{"compound": "wurtzite AlN", "system": "lithium–calcium complex (Li_Al–Ca_Al), charge -2, spin 1/2, about Cs symmetry, nucleus: Al with 4 N at 1.86 to 1.90 Å, 4.5 Å from the atom with the most spin, mean of 2 alike", "method": "r2SCAN on HSE06 geometries", "quadrupole coupling eQVzz/h of ²⁷Al [MHz]": 2.93, "net spin on the atom (in its Voronoi cell) [electrons]": 0.003}